First-principles data

Calculations on Bi2SnTe4 (R-3m, no. 166) with vdW-DF-cx yield a net moment of 0.00 μB/atom.